First-principles data

Crystal; Symmetry; Case; expt.; Method; Remark; Result
Pr2Fe2O3Se2; I4/mmm; -3% biaxial strain in the (001) plane; -; v2-sregTM; -; magnetic moment 1.18 μB/atom
HfZrPtS6; P3m1, #156; at the lattice parameters of HfTiPtS6; -; HSEsol; -; calculated band gap 1.03 eV
FePt3; I4/mmm, #139; (001) biaxial strain, ε∥ = +1.5%, ε⊥ = 0; unstrained FePt3 (disordered fcc, Fm-3m): saturation moment per atom = 1 μB (disordered by cold working, low temperature); GGA-PBEsol; -; magnetic moment 0.96 μB/atom
MgSn2ZnO4; Imm2, #44; -; -; r2SCAN+D3(BJ); -; electron effective mass 0.27 m_e
Na2FeBr4; Cmmm, #65; ferromagnetic alignment; -; GGA-PBEsol; -; "spin polarisation near the Fermi level -99.97 %; largest spin moment on one atom 3.467 μB"
Hf2MoSe6; C2/m, #12; -; -; DFT-LDA; doubtful: it includes the strain energy of another functional's geometry; formation energy -0.96 eV/atom
LaGaAsBi; C222_1, #20; at a pressure of 1.5 GPa; -; v2-sregTM; -; density of states within about 0.2 eV of the Fermi level 0.077 states/eV per atom
Co7AuIn4; P-6m2, #187; -; -; PET-OMat-S (machine-learned potential); -; formation energy 0.30 eV/atom
Al2ClBr5; Pm, #6; -; -; HSE06+D3; -; calculated band gap 5.10 eV
Lu2Nb2SiO9; C2/m, #12; -; -; SevenNet-0 (machine-learned potential); -; lowest optical phonon at the zone centre (negative if imaginary) -93.52 cm⁻¹
tin monophosphide; Cmc2_1, #36; -; -; rev-vdW-DF2; -; formation energy 0.05 eV/atom
PtRhNiAl3; P4mm, #99; -1.2% uniaxial strain parallel to [110]; -; SevenNet-l3i5 (machine-learned potential); -; volume 13.5 Å³/atom